DFT results

r²SCAN+D3(BJ) gives a freestanding sheet of Sn3Ge2S5Se5 [Cm, #8] (2 layers) an average distance from each atom to its closest neighbor of 2.531 Å, a vertical distance between the top and bottom atoms of 9.273 Å and a mean layer spacing of 6.078 Å. DFT-HSE06 gives the NaBeP(11-20) surface [P63/mmc, #194] (7.3 Å film) an average distance from each atom to its closest neighbor of 2.270 Å, a vertical distance between the film's topmost and bottommost nuclei of 5.951 Å and a minimum interatomic distance of 1.954 Å. DFT-r2SCAN predicts that the (100) surface of PtPd6Au2 [C2/m] (8.3 Å film) has an average distance from each atom to its closest neighbor of 2.716 Å, a vertical distance between the film's topmost and bottommost nuclei of 7.044 Å and a minimum interatomic distance of 2.678 Å. DFT-r2SCAN predicts that the CoNiAs(1 1 0) surface [F-43m, #216] (9.5 Å film) has an average distance from each atom to its closest neighbor of 2.285 Å, a vertical distance between the film's topmost and bottommost nuclei of 7.805 Å and a minimum interatomic distance of 2.240 Å. DFT-r2SCAN gives the Ti6In2N(10-10) surface [P-3m1, #164] (5.1 Å film) an average distance from each atom to its closest neighbor of 2.249 Å, a vertical distance between the film's topmost and bottommost nuclei of 3.449 Å and a minimum interatomic distance of 2.001 Å. DFT-PBEsol gives the NiO2F(1 1 0) surface [C2221, #20] (11.9 Å film) an average distance from each atom to its closest neighbor of 1.577 Å, a vertical distance between the film's topmost and bottommost nuclei of 12.95 Å and a minimum interatomic distance of 1.240 Å. DFT-r2SCAN predicts that the Ti4AuZn(1 1 0) surface [P4/mmm, #123] (8.5 Å film) has an average distance from each atom to its closest neighbor of 2.711 Å, a vertical distance between the film's topmost and bottommost nuclei of 6.844 Å and a minimum interatomic distance of 2.661 Å. DFT-PBEsol predicts that the (010) surface of Ti2HgBr4 [C2/m] (6.9 Å film) has an average distance from each atom to its closest neighbor of 2.636 Å, a vertical distance between the film's topmost and bottommost nuclei of 6.122 Å and a minimum interatomic distance of 2.447 Å. DFT-PBEsol predicts that a thin film exposing the (11-20) face of LaAl2Ge2 (about 8 Å thick, with Mg for the outermost La) has an average distance from each atom to its closest neighbor of 2.607 Å, a vertical distance between the top and bottom atoms of 6.705 Å and a nearest-neighbour separation between a substitutional atom and the host film of 2.757 Å. HSE06+D3 predicts that a sheet of HfS2Br2 [C2/m] (2 layers) has an average distance from each atom to its closest neighbor of 2.406 Å, a vertical distance between the top and bottom atoms of 10.65 Å and a mean layer spacing of 6.711 Å. DFT-r2SCAN predicts that the MgYSc(1 0 0) surface [P4/nmm, #129] (6.7 Å film) has an average distance from each atom to its closest neighbor of 3.141 Å, a vertical distance between the film's topmost and bottommost nuclei of 5.043 Å and a minimum interatomic distance of 3.046 Å. DFT-HSE06 predicts that the (11-20) surface of Ba4SSe3 [R-3m] (6.9 Å film) has an average distance from each atom to its closest neighbor of 3.203 Å, a vertical distance between the film's topmost and bottommost nuclei of 4.616 Å and a minimum interatomic distance of 3.137 Å. DFT-r2SCAN gives the delta-NbNi3(0 0 1) surface (9.0 Å film) an average distance from each atom to its closest neighbor of 2.461 Å, a vertical distance between the film's topmost and bottommost nuclei of 7.300 Å and a minimum interatomic distance of 2.428 Å. DFT-r2SCAN predicts that the (100) surface of LaBi3 [I4/mmm] (11.8 Å film) has an average distance from each atom to its closest neighbor of 3.307 Å, a vertical distance between the film's topmost and bottommost nuclei of 10.10 Å and a minimum interatomic distance of 3.168 Å. DFT-HSE06 predicts that the (110) surface of SrSn2Te3 [Pmc21] (12.1 Å film) has an average distance from each atom to its closest neighbor of 3.006 Å, a vertical distance between the film's topmost and bottommost nuclei of 12.42 Å and a minimum interatomic distance of 2.871 Å. DFT-r2SCAN gives the Sc4S(10-11) surface [R-3m, #166] (11.7 Å film) an average distance from each atom to its closest neighbor of 2.757 Å, a vertical distance between the film's topmost and bottommost nuclei of 10.45 Å and a minimum interatomic distance of 2.527 Å. DFT-r2SCAN predicts that the (110) surface of Zn2CdS3 [Cmc21] (5.8 Å film) has an average distance from each atom to its closest neighbor of 2.308 Å, a vertical distance between the film's topmost and bottommost nuclei of 4.063 Å and a minimum interatomic distance of 2.242 Å. DFT-r2SCAN predicts that the Pd4Au(0 0 1) surface [Immm, #71] (6.9 Å film) has an average distance from each atom to its closest neighbor of 2.706 Å, a vertical distance between the film's topmost and bottommost nuclei of 5.459 Å and a minimum interatomic distance of 2.700 Å. DFT-r2SCAN gives the (11-20) surface of HfAuAl [P63/mmc] (4.4 Å film) an average distance from each atom to its closest neighbor of 2.794 Å, a vertical distance between the film's topmost and bottommost nuclei of 2.828 Å and a minimum interatomic distance of 2.784 Å. DFT-r2SCAN predicts that the (100) surface of SrInP [Pnma] (7.4 Å film) has an average distance from each atom to its closest neighbor of 2.633 Å, a vertical distance between the film's topmost and bottommost nuclei of 5.781 Å and a minimum interatomic distance of 2.420 Å. DFT-r2SCAN gives the V2NiCu(1 1 0) surface [P4/mmm, #123] (7.0 Å film) an average distance from each atom to its closest neighbor of 2.445 Å, a vertical distance between the film's topmost and bottommost nuclei of 5.252 Å and a minimum interatomic distance of 2.414 Å. DFT-r2SCAN gives the AgCu5(1 1 0) surface [Amm2, #38] (4.4 Å film) an average distance from each atom to its closest neighbor of 2.432 Å, a vertical distance between the film's topmost and bottommost nuclei of 3.203 Å and a minimum interatomic distance of 2.391 Å. DFT-r2SCAN gives the Y2Al3Si2(1 0 0) surface [C2/m, #12] (19.8 Å film) an average distance from each atom to its closest neighbor of 2.649 Å, a vertical distance between the film's topmost and bottommost nuclei of 18.37 Å and a minimum interatomic distance of 2.365 Å. DFT-r2SCAN predicts that the NbWB(0 0 1) surface [Cmcm, #63] (4.7 Å film) has an average distance from each atom to its closest neighbor of 2.172 Å, a vertical distance between the film's topmost and bottommost nuclei of 3.078 Å and a minimum interatomic distance of 1.788 Å. DFT-r2SCAN gives the TiNbCN(1 0 0) surface [C2/m, #12] (8.7 Å film) an average distance from each atom to its closest neighbor of 2.081 Å, a vertical distance between the film's topmost and bottommost nuclei of 6.768 Å and a minimum interatomic distance of 1.945 Å. DFT-r2SCAN gives the (10-10) surface of rhombohedral BaBiO3 [R-3] (7.1 Å film) an average distance from each atom to its closest neighbor of 2.179 Å, a vertical distance between the film's topmost and bottommost nuclei of 6.287 Å and a minimum interatomic distance of 2.014 Å. DFT-PBEsol predicts that a thin film exposing the (11-20) face of ZnAlPS (about 13 Å thick (on the ordered crystal's own axes), with As for the outermost P) has an average distance from each atom to its closest neighbor of 2.307 Å, a vertical distance between the top and bottom atoms of 12.29 Å and a nearest-neighbour separation between a substitutional atom and the host film of 2.370 Å. DFT-r2SCAN gives the Ti2TaNb3(0 1 0) surface [P-1, #2] (16.0 Å film) an average distance from each atom to its closest neighbor of 2.730 Å, a vertical distance between the film's topmost and bottommost nuclei of 14.51 Å and a minimum interatomic distance of 2.603 Å. DFT-r2SCAN predicts that the CdZn4S3Te2(0 1 0) surface [Imm2, #44] (4.1 Å film) has an average distance from each atom to its closest neighbor of 2.344 Å, a vertical distance between the film's topmost and bottommost nuclei of 7.289 Å and a minimum interatomic distance of 2.231 Å. DFT-HSE06 gives the (110) surface of AcSCl [F-43m] (12.3 Å film) an average distance from each atom to its closest neighbor of 2.965 Å, a vertical distance between the film's topmost and bottommost nuclei of 10.53 Å and a minimum interatomic distance of 2.861 Å. DFT-r2SCAN predicts that the (10-11) surface of V7Co6 [R-3m] (11.9 Å film) has an average distance from each atom to its closest neighbor of 2.353 Å, a vertical distance between the film's topmost and bottommost nuclei of 11.31 Å and a minimum interatomic distance of 2.275 Å. DFT-r2SCAN predicts that the Ti2MoGe2(1 0 1) surface [P4/mbm, #127] (12.3 Å film) has an average distance from each atom to its closest neighbor of 2.530 Å, a vertical distance between the film's topmost and bottommost nuclei of 11.93 Å and a minimum interatomic distance of 2.462 Å.